Computed values

SrCuIn (C2/m, #12)
functional: SG4
remark: doubtful: it includes the strain energy of another functional's geometry
formation energy: -0.2 eV/atom

Hf₂InN (P6₃/mmc, #194)
functional: optB88-vdW
formation energy: -1.2 eV/atom

SrPtTeO₆ (P312, #149)
functional: PBEsol
formation energy: -1.5 eV/atom

Pd₂ZnAl (P4/mmm, #123)
functional: LAK
formation energy: -0.7 eV/atom

GaAl₂As₂P (Cm, #8)
functional: PBEsol
formation energy: -0.4 eV/atom

Cd₃Mg₃S₂Se₄ (P3m1, #156)
functional: r2SCAN+D3(BJ)-ATM
formation energy: -1.2 eV/atom

PtAl₄Si (R-3m, #166)
functional: PBEsol
formation energy: -0.4 eV/atom

ordered Zr₀.₅Ti₀.₅Ge (P2/m, #10)
functional: PBEsol
formation energy: -0.6 eV/atom

Fr₂CsScF₆ (I4/m, #87)
functional: PET-MAD-S 1.6 (machine-learned potential)
formation energy: -3.5 eV/atom

BaCaSiBi (Pmmm, #47)
functional: r2SCAN
formation energy: -0.4 eV/atom

LuCu2GaS4 (I-4)
functional: SCAN
remark: doubtful: it includes the strain energy of another functional's geometry
formation energy: -1.0 eV/atom

ordered Mo₀.₅W₁.₅O₃ (R3, #146)
functional: r2SCAN
formation energy: -1.7 eV/atom

AlTlSb₂ (I-42d, #122)
functional: r2SCAN
formation energy: -0.1 eV/atom

Ta₂Nb₄C₃N₃ (P3m1, #156)
functional: PBEsol
formation energy: -0.9 eV/atom

Ag₂AuTlTiS₄ (P-42m, #111)
functional: PBEsol
formation energy: -0.5 eV/atom

Sr₂SiS₄ (P2₁/m, #11)
functional: r2SCAN
formation energy: -1.8 eV/atom